DFT results

| crystal | case | theory | remark | result |
|---|---|---|---|---|
| a-In-Zn-O (cation ratio In:Zn = 1:5) | O atom (neighbours Zn at 1.94 Å (which has 4 O), Zn at 1.94 Å (4 O), Zn at 2.10 Å (5 O), In at 2.23 Å (6 O)), quenched sample no. 3, free of defects, convolved with a 1 eV broadening function, energies calibrated on the observed peak of ZnO | r²SCAN with a full core hole | not checked against measurements; a learned potential made the glass | O K-edge XANES peak height (absolute cross section, peak 1 of 3) 1.20 Mb; maximum cross-section σ_max of O K-edge absorption peak 2 of 3 0.86 Mb; O K-edge NEXAFS cross section at the 3rd of 3 maxima 0.41 Mb |
| amorphous In-Zn oxide (In:Zn = 1:1) | O atom (neighbours In at 2.15 Å (which has 6 O), In at 2.15 Å (5 O), Zn at 2.19 Å (4 O), In at 2.20 Å (5 O)), defect-free, quenched sample 6, 1 eV broadening, energy scale calibrated to ZnO's measured peak | r²SCAN with a full core hole | not checked against measurements; a learned potential made the glass | O K-edge XANES peak height (absolute cross section, peak 1 of 2) 0.74 Mb; maximum cross-section σ_max of O K-edge absorption peak 2 of 2 0.89 Mb |
| amorphous In-Ga oxide (In:Ga = 2:1) | O atom (neighbours In at 2.06 Å (which has 4 O), In at 2.06 Å (5 O), In at 2.12 Å (6 O)), defect-free, quenched sample 7, 1 eV broadening, energy scale calibrated to ZnO's measured peak | r²SCAN with a full core hole | not checked against measurements; a learned potential made the glass | O K-edge XANES peak height (absolute cross section, peak 1 of 4) 0.98 Mb; maximum cross-section σ_max of O K-edge absorption peak 2 of 4 0.68 Mb; O K-edge NEXAFS cross section at the 3rd of 4 maxima 0.84 Mb; O K-edge absorption cross section at the 4th of 4 peaks 0.46 Mb |
| amorphous In-Ga oxide (In:Ga = 1:2) | O atom (neighbours Ga at 1.91 Å (which has 5 O), In at 2.07 Å (5 O), In at 2.15 Å (7 O)), defect-free, quenched sample 3, 1 eV broadening, energy scale calibrated to ZnO's measured peak | LAK with a full core hole on r²SCAN geometries | not checked against measurements; a learned potential made the glass | O K-edge XANES peak height (absolute cross section, peak 1 of 3) 0.92 Mb; maximum cross-section σ_max of O K-edge absorption peak 2 of 3 0.73 Mb; O K-edge NEXAFS cross section at the 3rd of 3 maxima 0.72 Mb |
| amorphous InGaZnO4 (cooled at 3 K/ps) | O atom (of a hydroxyl; neighbours Ga at 1.84 Å (which has 4 O), In at 2.12 Å (5 O); H at 1.004 Å; 1.0 Å from the defect) at interstitial H (charge +1; as a hydroxyl; nearest metals Ga at 2.4 Å, In at 2.6 Å, Zn at 2.7 Å, Zn at 2.7 Å and Ga at 2.9 Å), 1 eV broadening, energy scale calibrated to ZnO's measured peak | r²SCAN with a full core hole | not checked against measurements; a learned potential made the glass | O K-edge XANES peak height (absolute cross section, peak 1 of 4) 0.66 Mb; maximum cross-section σ_max of O K-edge absorption peak 2 of 4 1.06 Mb; O K-edge NEXAFS cross section at the 3rd of 4 maxima 1.31 Mb; O K-edge absorption cross section at the 4th of 4 peaks 0.50 Mb |
| a-In-Ga-O (cation ratio In:Ga = 3:1) | O atom (of a hydroxyl; neighbours Ga at 2.00 Å (which has 6 O), In at 2.14 Å (6 O); H at 0.979 Å; 0.98 Å from the defect) at interstitial H (charge +1; as a hydroxyl; nearest metals Ga at 2.5 Å, In at 2.5 Å, Ga at 2.7 Å, In at 2.7 Å and Ga at 3.0 Å), 1 eV smearing, energy calibration from the experimental ZnO peak position | r²SCAN with a full core hole | not checked against measurements; a learned potential made the glass; includes a lasting rearrangement of the glass | O K-edge XANES peak height (absolute cross section, peak 1 of 2) 1.37 Mb; maximum cross-section σ_max of O K-edge absorption peak 2 of 2 1.31 Mb |
| am-In₂O₃ | O atom (neighbours In at 2.09 Å (which has 5 O), In at 2.18 Å (6 O), In at 2.22 Å (6 O), In at 2.27 Å (6 O)), quenched sample no. 7, free of defects, convolved with a 1 eV broadening function, energies calibrated on the observed peak of ZnO | LAK with a full core hole on r²SCAN geometries | not checked against measurements; a learned potential made the glass | O K-edge XANES peak height (absolute cross section, peak 1 of 3) 1.12 Mb; maximum cross-section σ_max of O K-edge absorption peak 2 of 3 0.80 Mb; O K-edge NEXAFS cross section at the 3rd of 3 maxima 0.82 Mb |
| amorphous In-Ga-Zn oxide (In:Ga:Zn = 2:3:1) | O atom (neighbours Ga at 1.93 Å (which has 4 O), In at 2.16 Å (6 O), In at 2.18 Å (5 O), In at 2.41 Å (6 O)), defect-free, quenched sample 2, 1 eV broadening, energy scale calibrated to ZnO's measured peak | r²SCAN with half a core hole | not checked against measurements; a learned potential made the glass | O K-edge XANES peak height (absolute cross section, peak 1 of 2) 1.18 Mb; maximum cross-section σ_max of O K-edge absorption peak 2 of 2 0.88 Mb |
| a-In–Ga–Zn–O with cation ratio In:Ga:Zn = 3:1:2 | O atom (of a hydroxyl; neighbours In at 2.12 Å (which has 5 O), In at 2.14 Å (5 O); H at 0.981 Å; 0.98 Å from the defect) at interstitial H (charge +1; as a hydroxyl; nearest metals In at 2.6 Å, In at 2.7 Å, In at 2.7 Å, Zn at 2.9 Å and Ga at 3.0 Å), 1 eV smearing, energy calibration from the experimental ZnO peak position | LAK with a full core hole on r²SCAN geometries | not checked against measurements; a learned potential made the glass; the structure isn't a minimum in HSE06 | O K-edge XANES peak height (absolute cross section, peak 1 of 2) 0.89 Mb; maximum cross-section σ_max of O K-edge absorption peak 2 of 2 1.33 Mb |
| amorphous Ga-Zn oxide (Ga:Zn = 1:1) | O atom (neighbours Ga at 1.82 Å (which has 4 O), Ga at 1.90 Å (3 O), Zn at 1.96 Å (4 O); 3.5 Å from the defect) at an O vacancy (charge 0; the missing O was bonded to 3 Ga; nearest metals Ga at 1.5 Å, Ga at 1.9 Å, Ga at 2.1 Å, Zn at 3.2 Å and Zn at 3.6 Å), 1 eV broadening, energy scale calibrated to ZnO's measured peak | r²SCAN with a full core hole | not checked against measurements; a learned potential made the glass; includes a lasting rearrangement of the glass | oxygen K-shell absorption cross-section σ at the spectrum's only peak 1.21 Mb |
| a-In–Ga–Zn–O with cation ratio In:Ga:Zn = 1:3:6 | mean spectrum of 8 random O atoms, quenched sample no. 7, free of defects, convolved with a 1 eV broadening function, energies calibrated on the observed peak of ZnO | r²SCAN with a full core hole | not checked against measurements; a learned potential made the glass | oxygen K-shell absorption cross-section σ at the spectrum's only peak 0.90 Mb |
| a-Ga-Zn-O (cation ratio Ga:Zn = 1:2) | O atom (neighbours Zn at 1.83 Å (which has 3 O), Zn at 1.90 Å (4 O), Zn at 1.98 Å (4 O); 2.98 Å from the defect) at an O vacancy (charge +2; the missing O was bonded to 4 Zn; nearest metals Zn at 1.9 Å, Zn at 2.1 Å, Zn at 2.4 Å, Zn at 3.0 Å and Zn at 3.3 Å), 1 eV smearing, energy calibration from the experimental ZnO peak position | r²SCAN with half a core hole | not checked against measurements; a learned potential made the glass | O K-edge XANES peak height (absolute cross section, peak 1 of 4) 0.99 Mb; maximum cross-section σ_max of O K-edge absorption peak 2 of 4 0.91 Mb; O K-edge NEXAFS cross section at the 3rd of 4 maxima 0.76 Mb; O K-edge absorption cross section at the 4th of 4 peaks 0.56 Mb |
| a-In–Ga–Zn–O with cation ratio In:Ga:Zn = 1:1:2 | O atom (neighbours Zn at 1.97 Å (which has 4 O), Zn at 2.03 Å (4 O), In at 2.08 Å (5 O), In at 2.15 Å (5 O)), quenched sample no. 8, free of defects, convolved with a 1 eV broadening function, energies calibrated on the observed peak of ZnO | r²SCAN with half a core hole | not checked against measurements; a learned potential made the glass | O K-edge XANES peak height (absolute cross section, peak 1 of 3) 0.88 Mb; maximum cross-section σ_max of O K-edge absorption peak 2 of 3 1.16 Mb; O K-edge NEXAFS cross section at the 3rd of 3 maxima 0.57 Mb |
| a-In–Ga–Zn–O with cation ratio In:Ga:Zn = 1:4:1 | O atom (neighbours Ga at 1.78 Å (which has 4 O), Zn at 1.91 Å (5 O), Zn at 2.02 Å (5 O)), quenched sample no. 5, free of defects, convolved with a 1 eV broadening function, energies calibrated on the observed peak of ZnO | LAK with a full core hole on r²SCAN geometries | not checked against measurements; a learned potential made the glass | O K-edge XANES peak height (absolute cross section, peak 1 of 3) 1.22 Mb; maximum cross-section σ_max of O K-edge absorption peak 2 of 3 0.53 Mb; O K-edge NEXAFS cross section at the 3rd of 3 maxima 0.47 Mb |
| a-Ga-Zn-O (cation ratio Ga:Zn = 1:5) | O atom (of a hydroxyl; neighbours Ga at 1.84 Å (which has 4 O), Zn at 2.03 Å (4 O); H at 0.987 Å; 0.99 Å from the defect) at interstitial H (charge +1; as a hydroxyl; nearest metals Zn at 2.3 Å, Zn at 2.4 Å, Zn at 2.4 Å, Ga at 2.6 Å and Zn at 3.1 Å), 1 eV smearing, energy calibration from the experimental ZnO peak position | r²SCAN with half a core hole | not checked against measurements; a learned potential made the glass; includes a lasting rearrangement of the glass | oxygen K-shell absorption cross-section σ at the spectrum's only peak 1.27 Mb |
| a-In-Zn-O (cation ratio In:Zn = 2:1) | O atom (neighbours In at 2.12 Å (which has 5 O), In at 2.16 Å (6 O), In at 2.18 Å (5 O), In at 2.24 Å (5 O)), quenched sample no. 2, free of defects, convolved with a 1 eV broadening function, energies calibrated on the observed peak of ZnO | LAK with a full core hole on r²SCAN geometries | not checked against measurements; a learned potential made the glass | O K-edge XANES peak height (absolute cross section, peak 1 of 3) 1.18 Mb; maximum cross-section σ_max of O K-edge absorption peak 2 of 3 0.67 Mb; O K-edge NEXAFS cross section at the 3rd of 3 maxima 0.44 Mb |